DFT results

Within r2SCAN+rVV10, Rh3CuAl2 (P4/mmm) is found to have a density of states N(E) averaged over approximately E_F ± 0.4 eV of 0.539 states/eV per atom.
Within r2SCAN meta-GGA, a freestanding sheet of Ta2W2MoS10 is found to have an ionization potential (IP) of 5.93 eV.